First-principles data

At the DFT (r2SCAN) level, IrAgF₅ [C2/c] shows an EFG tensor eigenvalue V_zz for Ir of -14.2 ×10²¹ V/m², an asymmetry parameter of the electric field gradient at Ir of 0.79, an Ir quadrupolar coupling constant C_Q (absolute value) of 279 MHz and a highest ν_NQR(Ir) of 153 MHz.

At the r2SCAN+rVV10 with HSE06 band edges level, a Nb-for-Th substitution (NbTh) in thorium nitride bromide (ThNBr) [P4/nmm] (at the defect's most favorable μ limit) shows a formation energy in the +1 charge state with the Fermi level at the valence band maximum of -0.60 eV and a formation energy in the 0 charge state with the Fermi level at the valence band maximum of 1.29 eV.